NaHgP in P63/mmc was studied in r²SCAN, where its relative energy of the half-Heusler form equals 51 meV per atom. LaPtSb in #194 was studied in r²SCAN, where its relative energy of the half-Heusler form equals 35 meV per atom. LiBeP in P63/mmc was studied in r²SCAN, where its relative energy of the half-Heusler form equals 50 meV per atom.